Crystal; Symmetry; Case; Theory; Volume per atom [A^3/atom]
cubic Mg-La-Cu compound MgLaCu2; Fm-3m; (111) biaxial strain, ε = +1.2%; r2SCAN+SOC; 20.4